PBEsol run on Pb2ZrHfO6 [Amm2] (remark: doubtful: it includes the strain energy of another functional's geometry) finished: formation enthalpy = -2.54 eV/atom
PBE run on Ba2FeO6Sn [P4/mmm, tetragonal] finished: net spin moment = 0.37 Bohr magnetons per atom
PBE run on ClFPb [P63/mmc, hexagonal], uniaxial strain ε = +1% along [0001] finished: hole effective mass mh* harmonically averaged over directions = 1.083 m0, E(ε) − E(0) = 0.194 meV per atom, uniaxial stress (+ tensile, − compressive) = 0.348 GPa
PBE run on CGe4PbSi4 [Imm2, orthorhombic], under biaxial strain of +3% in the (001) plane finished: mean density of states in a window of roughly ±0.2 eV centred on EF = 0.104 states/eV per atom, E(ε) − E(0) = 14.68 meV per atom, average in-plane stress (tensile positive) = 3.627 GPa
PBE+D3(BJ) run on BeSeTeZn [Pmm2, orthorhombic] finished: lattice parameter a = 3.932 Å, unit-cell parameter b = 3.959 Å, c-axis lattice parameter = 5.720 Å, calculated density = 5.241 g/cm3, mean nearest-neighbour (NN) spacing = 2.467 Å, minimum first-shell coordination distance d_min of Se = 2.430 Å
PBEsol run on CaMg2Sb2 [P-3m1, trigonal], under biaxial strain of -1.2% in the (10-10) plane (remark: doubtful) finished: εs = 16.5
PBE run on CGa2O [P3m1, trigonal], uniaxial strain ε = -1.5% along [11-20] finished: calculated band-gap energy = 0.00 eV
GFN1-xTB (tight binding) run on AlAs3Ga2 [I-4m2, tetragonal] finished: second-order elastic constant C44 = 37.09 GPa, νH = 0.291, HV (empirical estimate) = 4.335 GPa, polycrystalline longitudinal elastic wave velocity vl = 4.571 km s⁻¹, polycrystalline transverse sound velocity = 2.481 km s⁻¹, θD^el = 288.9 K